Calculated properties

According to mTASK, the iron tin germanide Fe3Sn2Ge (P6/mmm) (spins parallel) (remark: doubtful) has a spin polarisation near the Fermi level of -1.55 %. According to r²SCAN+rVV10, MnPd3 (P63/mmc) (remark: doubtful) has a spin polarisation near the Fermi level of -53.92 %. According to DFT (r2SCAN), NbCo8 (I4/mmm) has a spin polarisation near the Fermi level of -57.33 % and a maximum local spin moment of 1.675 Bohr magnetons. According to DFT (LDA), Nb3CrN4 (R-3m) has a spin polarisation near the Fermi level of 3.56 %. According to DFT (PBEsol), the Sc-Zr-Fe compound Sc4ZrFe5 (P4/mmm) (at 4 GPa) (remark: doubtful) has a spin polarisation near the Fermi level of -56.02 %. At the DFT (PBEsol) level, the Mg-Co compound MgCo2 (Fd-3m) (spins parallel) shows a spin polarisation near the Fermi level of -64.41 % and a maximum local spin moment of 1.456 Bohr magnetons. According to r²SCAN+D3(BJ), V2Sn3S6Se4 (P3m1) (+3% uniaxial strain along [11-20]) has a spin polarisation near the Fermi level of 63.80 %, a maximum local spin moment of 1.373 Bohr magnetons, a strain energy Es of 0.469 meV/atom and an axial stress under uniaxial loading (tensile positive) of 2.039 GPa. At the DFT (r2SCAN) level, the La-Y-Co-Pb compound LaY2Co4Pb2 (C2/m) shows a spin polarisation near the Fermi level of -55.36 % and a maximum local spin moment of 1.551 Bohr magnetons. At the MS-PBEl level, the calcium tantalum titanium oxide Ca2TaTiO6 (R3) (on the lattice of Ca2TaPbO6) shows a spin polarisation near the Fermi level of 100 % and a maximum local spin moment of 0.788 Bohr magnetons. According to PBEsol+U, the thallium cobalt fluoride TlCoF6 (R-3) has a spin polarisation near the Fermi level of -100 % and a maximum local spin moment of 3.286 Bohr magnetons. According to MS0, the vanadium titanium molybdenum sulfide VTiMoS6 (P3m1) has a spin polarisation near the Fermi level of 4.87 % and a maximum local spin moment of 1.045 Bohr magnetons. According to SCAN, the La-Co-Zn compound LaCoZn3 (Pm-3m) (at 15 GPa) (remark: doubtful) has a spin polarisation near the Fermi level of -1.13 % and a maximum local spin moment of 0.677 Bohr magnetons.